* shorted capacitor of wurtzite Al0.67Sc0.33N (0001) on Pt(111) and under Nb-ended NbN(111), 8 cation planes thick, ordered alloy with zigzag chains of the rarer cation, fcc Pt and rock-salt NbN strained to fit the film, abrupt single-domain model, at the top electrode: TASK on r²SCAN+rVV10 geometries (remark: the same calculation in r2SCAN+rVV10 missed its lab check; the top electrode is strained by up to 5.0%; a band edge is near the Fermi level in r2SCAN+rVV10, so carriers may spill into the film; includes any change in the interface's bonding) change in the electron barrier on polarization switching (pointing away from the electrode minus toward it) 1.02 eV